Simulation summary

Formula; Symmetry; System; Method; Remark; Result
Pt4Ni4Ga; I4/mmm; -; r2SCAN meta-GGA; doubtful; E_form -0.3 eV atom⁻¹
monoclinic SrPS3; No. 14; substitutional Se on the S site (site 1 of 3), site fraction 1/24; r2SCAN meta-GGA; -; "calculated widest DOS gap near the Fermi level EF 3.485 eV; calculated electronic gap between occupied and empty levels 3.485 eV"